crystal, symmetry, measured, method, result
Sc₅B₆, No. 187, -, DFT (LDA), density 3.66 g/cm³; states at Fermi level 0.51 per eV per atom
ZrS₃ (zirconium trisulfide), No. 11, density 3.82 g/cm³, DFT-r2SCAN, density 3.59 g/cm³; energy above competing phases -74 meV/atom; cohesive energy 5.06 eV/atom
CoP₂ (cobalt diphosphide), No. 14, "density 5.08 g/cm³ (monoclinic, 300 K)", DFT-r2SCAN, density 5.18 g/cm³; energy above competing phases -10 meV/atom; cohesive energy 4.35 eV/atom
SnBrF₃, No. 129, -, rev-vdW-DF2, density 4.27 g/cm³
FeO (iron(II) oxide), No. 15, "FeO (cubic, Fm-3m): density 5700 kg/m³ (298 K)", r2SCAN+U, density 5.80 g/cm³; energy above competing phases 18 meV/atom
Lu₃ScPb₂Te₂, No. 123, -, DFT-r2SCAN, density 9.23 g/cm³; cohesive energy 4.36 eV/atom; states at Fermi level 0.255 per eV per atom
YPo, No. 225, -, DFT-r2SCAN, density 7.78 g/cm³; energy above competing phases 79 meV/atom; cohesive energy 4.27 eV/atom; states at Fermi level 0.69 per eV per atom
PdCuCd₂, No. 225, -, DFT-PBEsol, density 10.23 g/cm³; states at Fermi level 0.32 per eV per atom
ordered Mg₀.₅Zn₀.₅Ag, No. 123, -, DFT-r2SCAN, density 7.59 g/cm³; energy above competing phases 11 meV/atom; cohesive energy 2.36 eV/atom; states at Fermi level 0.26 per eV per atom
LiSbO₃ (lithium antimonate), No. 62, -, DFT-r2SCAN, density 5.74 g/cm³; energy above competing phases 40 meV/atom; cohesive energy 4.34 eV/atom
Mo₁₁Rh, No. 71, -, DFT-r2SCAN, density 10.33 g/cm³; energy above competing phases 85 meV/atom; cohesive energy 5.56 eV/atom; states at Fermi level 0.83 per eV per atom
WS₂ (tungsten disulfide), No. 166, "WS2 (tungstenite, P63/mmc): density 7.7325 g/cm³ (X-ray)", r2SCAN+D4, density 7.22 g/cm³; energy above competing phases 10 meV/atom
ordered Zr₁.₅Ti₀.₅GeO₆, No. 5, -, DFT-r2SCAN, density 5.75 g/cm³; energy above competing phases 0 meV/atom; cohesive energy 6.58 eV/atom
YbBeSi, No. 194, -, BEEF-vdW, density 6.56 g/cm³; states at Fermi level 0.92 per eV per atom
KMn₄As₃, No. 166, -, r2SCAN+rVV10, density 4.61 g/cm³; energy above competing phases 39 meV/atom; cohesive energy 3.51 eV/atom
KHgCl, No. 129, -, r2SCAN+rVV10, density 5.26 g/cm³; cohesive energy 2.41 eV/atom; states at Fermi level 0.095 per eV per atom